First-principles data

According to r2SCAN, LiC2HO2 in P-1 has a distance from Li to its farthest first-shell neighbor of 1.983 Å. According to r2SCAN, Li2AlGaI8 in C2 (-0.75% uniaxial strain along [001]) has a distance from Li to its farthest first-shell neighbor of 2.790 Å and a mean transverse strain ε_trans of 0.175 %. At the HSE06 level, RbLiCd3O4 in Cm (+0.5% axial strain in the [010] direction) shows a distance from Li to its farthest first-shell neighbor of 2.113 Å and a mean transverse strain ε_trans of -0.169 %. At the HSE06 level, Li2InAlSeS3 in P1 (+0.8% isotropic strain within the (001) plane) shows a distance from Li to its farthest first-shell neighbor of 2.573 Å and an out-of-plane strain ε⊥ for the (001) orientation of -0.971 %. At the r2SCAN level, Li2H4O2BrI in Pmm2 shows a distance from Li to its farthest first-shell neighbor of 2.049 Å. At the r2SCAN level, Li3BrICl in Cc (-0.75% biaxial strain in the (100) plane) shows a distance from Li to its farthest first-shell neighbor of 2.771 Å and an out-of-plane strain ε⊥ for the (100) orientation of 0.548 %. At the PBEsol level, K2Li2ThO4 in C2/m (-2.25% isotropic strain within the (001) plane) shows a distance from Li to its farthest first-shell neighbor of 2.094 Å. According to PBEsol, LiO in C2/m (at p = 1.5 GPa) has a distance from Li to its farthest first-shell neighbor of 2.031 Å and a relative volume change of -1.996 %.